Crystal	Space group	Case	Theory	Result
ordered Sn0.4Ge0.3Si0.3	Imm2	-4.5% biaxial strain in the (001) plane	DFT-LDA	mean atomic volume 23.9 Å3/atom
InCuO	Cmme	at 7.5 GPa	GGA-PBEsol	maximum first-shell bond length around oxygen 1.840 Å; relative volume change -16.42 %
double perovskite Sr2CrSbO6	C2/m	spins parallel	mBEEF	magnetic moment per atom 0.30 μB per atom
Ni3AuC	Pm-3m	-	GGA-PBEsol	calculated electronic band gap 0.00 eV